First-principles data

Zn_6 on NH-terminated TiN(111), NH filling every site of the next N layer, lowest flat-lying form by r²SCAN+rVV10 (remark: an idealized termination) -> shortest Zn-Zn bond length in the cluster 2.55 Å, d_min to surface H 2.38 Å, net atomic charge summed over the cluster, Bader method 0.02 e, cluster net spin magnetic moment from Hirshfeld analysis 0.0 Bohr magnetons, E_adh (vs. isolated cluster at its as-adsorbed geometry, positive if bound) 1.50 eV